Computed values

crystal; theory; remark; result
calcium fluoride (111) [Fm-3m] deposited on BeO2H2(001) [P212121]; r2SCAN+rVV10; -; "work per unit area to separate the interface into two free surfaces 0.515 J/m^2; minimum interfacial distance 1.59 Å; interfacial dipole -0.964 eV"
R-3m CdCl2(0001) on P-6m2 GaSe(0001); r2SCAN+rVV10; -; "work per unit area to separate the interface into two free surfaces 0.233 J/m^2; minimum interfacial distance 3.81 Å; interfacial dipole -0.0387 eV"
zirconium trialuminide (001) [I4/mmm] deposited on calcium sulfide (100) [Fm-3m]; r2SCAN+rVV10; this method failed a lab check: work of separation; work per unit area to separate the interface into two free surfaces 1.51 J/m^2
FeAl3Si2(001) [Pbcn] deposited on barium orthostannate (001) [I4/mmm]; r2SCAN+rVV10; this method failed a lab check: work of separation; work per unit area to separate the interface into two free surfaces 2.00 J/m^2
NbAu2(10-11) [P6/mmm] deposited on aluminum nitride (10-10) [P63mc]; r2SCAN+rVV10; this method failed a lab check: work of separation; work per unit area to separate the interface into two free surfaces 2.73 J/m^2
cadmium chloride (0001) [R-3m] deposited on MgAl2Se4(0001) [R-3m]; r2SCAN+rVV10; -; "work per unit area to separate the interface into two free surfaces 0.216 J/m^2; minimum interfacial distance 3.81 Å; interfacial dipole -0.0472 eV"
potassium hexafluorosilicate (110) [Fm-3m] deposited on RbNdO2(10-14) [R-3m]; r2SCAN+rVV10; -; "work per unit area to separate the interface into two free surfaces 0.332 J/m^2; minimum interfacial distance 2.59 Å; interfacial dipole 0.540 eV"
copper aluminum ditelluride (001) [I-42d] deposited on silver gallium sulfide (101) [I-42d]; r2SCAN+rVV10; -; "work per unit area to separate the interface into two free surfaces 0.675 J/m^2; minimum interfacial distance 2.32 Å; interfacial dipole 0.698 eV"
yttrium antimonide (100) [Fm-3m] deposited on potassium antimonide (0001) [P63/mmc]; r2SCAN+rVV10; this method failed a lab check: work of separation; work per unit area to separate the interface into two free surfaces 0.332 J/m^2
lanthanum zirconate (110) [Fd-3m] deposited on PbTi3O7(100) [P21/m]; r2SCAN+rVV10; -; "work per unit area to separate the interface into two free surfaces 1.33 J/m^2; minimum interfacial distance 1.86 Å; interfacial dipole -0.285 eV"
Fm-3m BaF2(110) on I4/mmm Ba2ZrO4(001); r2SCAN+rVV10; -; "work per unit area to separate the interface into two free surfaces 0.926 J/m^2; minimum interfacial distance 2.61 Å; interfacial dipole 0.0163 eV"
sodium chloride (100) [Fm-3m] deposited on phosphorus(010) [Cmce], coincidence cell 2; r2SCAN+rVV10; -; "work per unit area to separate the interface into two free surfaces 0.250 J/m^2; minimum interfacial distance 3.52 Å; interfacial dipole -0.0443 eV"
palladium(100) [Fm-3m] deposited on sodium chloride (100) [Fm-3m]; r2SCAN+rVV10; this method failed a lab check: work of separation; work per unit area to separate the interface into two free surfaces 0.667 J/m^2
gallium nitride (0001)A [P63mc] deposited on hafnium oxide (111) [Fm-3m], coincidence cell 2; r2SCAN+rVV10; -; "work per unit area to separate the interface into two free surfaces 2.56 J/m^2; minimum interfacial distance 1.78 Å; interfacial dipole 1.10 eV"
silver zinc tin sulfide (103) [I-42m] deposited on potassium bromate (11-20) [R3m]; r2SCAN+rVV10; -; "work per unit area to separate the interface into two free surfaces 0.339 J/m^2; minimum interfacial distance 2.15 Å; interfacial dipole 1.41 eV"
scandium monosulfide (100) [Fm-3m] deposited on nickel subsulfide (10-11) [R32]; r2SCAN+rVV10; -; "work per unit area to separate the interface into two free surfaces 1.47 J/m^2; minimum interfacial distance 2.35 Å; CPD -1.94 eV"
YMg(110) [Pm-3m] deposited on LaGa2(0001) [P6/mmm], coincidence cell 2; r2SCAN+rVV10; -; "work per unit area to separate the interface into two free surfaces 2.59 J/m^2; minimum interfacial distance 2.78 Å; CPD -0.551 eV"
tetragonal zirconia-type hafnium oxide (001) covered by nickel(111); r2SCAN+rVV10; this method failed a lab check: a work of adhesion's change between two substrates; "reversible work per unit area to separate the interface into two free surfaces 1.40 J/m^2; work of adhesion (capped at twice the metal surface energy) 1.40 J/m^2; contact angle (CA) 116 °"
TiO2-terminated strontium titanate (001) covered by copper(001); r2SCAN+rVV10; this method failed a lab check: a work of adhesion's change between two substrates; "reversible work per unit area to separate the interface into two free surfaces 1.26 J/m^2; work of adhesion (capped at twice the metal surface energy) 1.26 J/m^2; contact angle (CA) 112 °"
Fm-3m Ni(100) on P2/c ScTaO4(010); r2SCAN+rVV10; this method failed a lab check: work of separation; work per unit area to separate the interface into two free surfaces 1.56 J/m^2
P42/mnm MgF2(110) on P63mc CdS(11-20), fit 2; r2SCAN+rVV10; -; "work per unit area to separate the interface into two free surfaces 0.333 J/m^2; minimum interfacial distance 2.33 Å; interfacial dipole 0.482 eV"
Pm-3m TbHg(100) on 4H SiC(11-20); r2SCAN+rVV10; this method failed a lab check: work of separation; work per unit area to separate the interface into two free surfaces 3.57 J/m^2
sodium fluoride (100) [Fm-3m] deposited on Ca4Sb2O(001) [I4/mmm]; r2SCAN+rVV10; -; "work per unit area to separate the interface into two free surfaces 0.570 J/m^2; minimum interfacial distance 2.35 Å; interfacial dipole -1.27 eV"
Fm-3m Na2O(111) on Fm-3m CaF2(111); r2SCAN+rVV10; -; "work per unit area to separate the interface into two free surfaces 0.676 J/m^2; minimum interfacial distance 2.55 Å; interfacial dipole -1.65 eV"